Computed values

r2SCAN on r2SCAN+rVV10 geometries gives reacted CH2 (turned into CH2F (with F from the slab, on Al)) on fluorinated α-Al2O3(0001), with 15.3 bridging F per nm² (coverage 0.73 per nm²) (remark: other products may be lower) a vacuum-level shift upon adsorption (vs. the adsorbate-free surface) of 0.12 eV.
r2SCAN on r2SCAN+rVV10 geometries predicts that the adsorbed product of the step O-H* + O-Hf(NEtMe)3* → (O)2Hf(NEtMe)2* + HNEtMe (earlier: Hf(NEtMe)4 binds at O-H and loses NEtMe as HNEtMe) on amorphous InGaZnO$_{4}$ bearing 6.9 OH groups per square nanometer (surface coverage 0.86 nm⁻²) (remark: one small patch, and a learned potential made the glass; the surface is metastable, as it has a lower form; the product may have lower forms) has a vacuum-level shift upon adsorption (vs. the adsorbate-free surface) of -0.73 eV.
r2SCAN on r2SCAN+rVV10 geometries gives the adsorbed product of the step O-H* + Ta(NMe2)5 → O-Ta(NMe2)4* + HNMe2 on (0001)-oriented wurtzite-phase ZnO, surface-hydroxylated to 5.6 bridging OH groups/nm² (surface coverage 0.92 nm⁻²) (remark: the slab has an unscreened polarization field; the product may have lower forms) a vacuum-level shift upon adsorption (vs. the adsorbate-free surface) of 1.33 eV.
r2SCAN on r2SCAN+rVV10 geometries predicts that the adsorbed product of the step Ge-H* + SiH3(NiPr2) → Ge-NiPr2* + SiH4 on H-terminated Ge(100)-(2×1) (one H per dimer atom) (surface coverage 0.78 nm⁻²) (remark: the product may have lower forms) has a vacuum-level shift upon adsorption (vs. the adsorbate-free surface) of -0.32 eV.
r2SCAN on r2SCAN+rVV10 geometries predicts that intact adsorbed W(NtBu)2(NMe2)2 on HfO$_{2}$($\bar{1}$11) (monoclinic, hydroxylated, 2.3 terminal OH nm⁻² + 2.3 bridging OH nm⁻²) (surface coverage 0.57 nm⁻²) (remark: at best metastable, as a reacted form is lower) has a vacuum-level shift upon adsorption (vs. the adsorbate-free surface) of -0.66 eV.
r2SCAN on r2SCAN+rVV10 geometries gives the adsorbed product of the step Si-H* + ZrCp(NMe2)3 → Si-Zr(C5H5)(NMe2)2* + HNMe2 on H-terminated Si(100)-(2×1) (one H per dimer atom) (surface coverage 0.85 nm⁻²) (remark: the product may have lower forms) a vacuum-level shift upon adsorption (vs. the adsorbate-free surface) of -0.90 eV.
r2SCAN on r2SCAN+rVV10 geometries predicts that intact adsorbed SiH2(NEt2)2 on bare β-Si3N4(0001) (coverage 0.67 per nm²) (remark: the surface is metastable, as it has a lower form; partly dissociated, with a bond stretched by over 18%; at best metastable, as a reacted form is lower) has a vacuum-level shift upon adsorption (vs. the adsorbate-free surface) of -1.23 eV.
r2SCAN on r2SCAN+rVV10 geometries gives reacted HNMe2 (turned into C2H8N (with H from the slab, with no bond to the surface)) on hydroxylated (001) surface of anatase TiO$_{2}$ with 4.7 terminal OH groups per nm² (surface coverage 0.78 nm⁻²) (remark: the real surface's full reconstruction is left out; other products may be lower) a vacuum-level shift upon adsorption (vs. the adsorbate-free surface) of -1.17 eV.